DFT results

formula	space group	method	result
BaCuF6Ga	C2	r2SCAN meta-GGA	b-axis hole effective mass 9.2 m_e; mh at 2° to [100] 13 m_e
AgCl8Li2U	P-1	r²SCAN+U	mh at 4° to [001] 2.6 m_e; mh at 18° to the (100) plane normal 13 m_e; hole effective mass mh* at 25° to the [110] axis 39 m_e
Ba3MoO6	C2/m	r2SCAN meta-GGA	mh at 4° to the (100) plane normal 1.6 m_e; mh at 4° to [001] 1.8 m_e; b-axis hole effective mass 3.0 m_e
I3La2N	C2/m	r²SCAN+rVV10	b-axis hole effective mass 1.4 m_e; hole effective mass mh* at 25° to the [101] axis 5.8 m_e; hole effective mass mh* at 3° to the [10−1] axis 14 m_e
AsCuMg	Pnma	r2SCAN meta-GGA	b-axis hole effective mass 0.077 m_e; m*h,a 1.6 m_e; c-axis hole mass mh,c 2.3 m_e
LiO4RbZn3	Cm	r2SCAN meta-GGA	mh at 15° to the (100) plane normal 1.4 m_e; b-axis hole effective mass 1.7 m_e; mh at 15° to [001] 6.2 m_e
BeBr4KTl	P2_1/m	r²SCAN+rVV10	hole eff. mass (14° from ab-plane normal) 1.2 m_e; b-axis hole effective mass 2.0 m_e; mh at 14° to [100] 2.6 m_e
AgS2Y	Imma	r2SCAN meta-GGA	b-axis hole effective mass 0.34 m_e; m*h,a 0.49 m_e; c-axis hole mass mh,c 4.3 m_e